DFT results

[r2SCAN molecular dynamics] amorphous SiO2 with 1.4 free OH per nm², one impact of a neutral 25 eV Xe atom, incident along the normal, on a line that passes 0.34 Å from O 0.6 Å below the top and 1.46 Å from Si 1.2 Å below the top, slab at 0 K (remark: the total energy wasn't well conserved; one trajectory, not a mean; a learned potential made the glass): kinetic energy of all atoms neither sputtered nor reflected at the end of the run (600 fs) = 4.91 eV, potential energy change at the end of the simulation (600 fs) = 4.17 eV, total energy absorbed by the damping that represents the bulk at the final time of 600 fs = 17.06 eV